polar orthorhombic (Pca21) Hf0.5Zr0.5O2 with Al on 6.25% of the cation sites, Ti on 3.12% of the cation sites and compensating vacancies on 1.56% of the O sites, stress-free, one quasi-random Zr15Hf14Al2TiO63 cell by HSE (remark: not checked against measurements) → a 5.260 Å, b-axis lattice parameter 5.010 Å, lattice constant c 5.056 Å
zinc blende ZnO with In on 8.33% of the cation sites and compensating vacancies on 4.17% of the cation sites, stress-free, one quasi-random Zn42In4O48 cell by DFT-LDA (remark: not checked against measurements) → a 4.507 Å
polar orthorhombic (Pca21) Hf0.5Zr0.5O2 with C on 1.56% of the anion sites and compensating vacancies on 1.56% of the O sites, stress-free, one quasi-random Hf16Zr16CO62 cell by r²SCAN (remark: not checked against measurements) → a 5.246 Å, b-axis lattice parameter 5.069 Å, lattice constant c 5.099 Å
layered hexagonal phase of GaN with a lutetium cation fraction of 33.3%, constrained to stay flat, epitaxially strained to the (0001) plane of the wurtzite phase at +2% biaxial strain, single Ga₃₂Lu₁₆N₄₈ SQS by GGA-PBEsol (remark: not checked against measurements) → a 3.426 Å, lattice constant c 4.828 Å